Simulation summary

Formula	System	Method	Remark	Result
borophosphosilicate glass (BPSG) with 3 B and 2 P atoms per 14 Si atoms (Si28B6P4O75 cell)	reaction P-O + HCl → P-Cl + H-O of one molecule with one P-O bond, at one 1.56 Å bond picked for a low transition state, with the attacked P bonded to 4 O, and the leaving O to 1 P and 1 Si at an angle of 134° to the bond	r2SCAN on r2SCAN+rVV10 geometries	not checked against measurements; the glass is a bond-switching model	energy of the pre-reaction complex relative to the gas-phase molecule and the bare glass 0.40 eV
amorphous In-Ga-Zn oxide (In:Ga:Zn = 1:2:1)	Zn atom (neighbours O at 1.94, 2.03 and 2.05 Å; H at 1.64 Å; nearest metal Ga at 3.15 Å; 1.64 Å from the defect) at interstitial H (charge -1; as H on metal; nearest metals Zn at 1.6 Å, Ga at 1.9 Å, Ga at 3.0 Å, Ga at 3.1 Å and Ga at 3.2 Å)	DFT (r2SCAN)	not checked against measurements; a learned potential made the glass; usually not the lowest form at this charge; without the cell's charged background, about 0.2 eV higher per unit of positive charge; with the core hole its sign may differ	Zn 1s binding energy shift in the initial-state approximation, relative to the Zn mean in the pristine film 0.27 eV; Zn 1s binding energy shift in the initial-state approximation, relative to the same atom without the defect 0.18 eV
polar orthorhombic (Pca21) Hf0.5Zr0.5O2 with Gd on 12.5% of the cation sites and compensating vacancies on 3.12% of the O sites	(001) film at +2% biaxial strain, one quasi-random Hf14Zr14Gd4O62 cell, lowest unconstrained path found for polarization reversal in 32 formula units	r2SCAN+rVV10	4f levels left out	average volume per cation in the transition-state structure 35.35 Å^3; calculated band gap Eg (at the transition state) 4.29 eV
the aqueous half-reaction [SnCl2(H2O)4]²⁺ + 2 e⁻ ⇌ [SnCl2(H2O)] + 3 H2O	-	r2SCAN-D4/SMD//B3LYP-D4 with no outer waters and a literature proton hydration energy	the same calculation in ωB97M-V/SMD missed its lab check; the method's mean absolute error on like measurements is 0.26 V	E°_red (vs. SHE) 0.81 V